According to PBE+D3(BJ), Pd3P2S8 (P-3m1, #164) (under uniaxial strain of +3% in the [1-100] direction, other dimensions fixed) has a mean nearest-neighbor separation of 2.113 Å, a shortest bond length from P to its first coordination sphere of 1.916 Å and a distance from phosphorus to the furthest atom in its first coordination sphere of 2.127 Å. According to PBE, an ultrathin sheet of Nb2BiInS4Se4 has a mean nearest-neighbor separation of 2.507 Å, a vertical height h between the lowest and highest atoms of 3.097 Å, a lattice constant a of 7.421 Å, a lattice parameter b of 13.83 Å and a ⟨dNN⟩ (Bi site, 6-fold coordination) of 2.842 Å.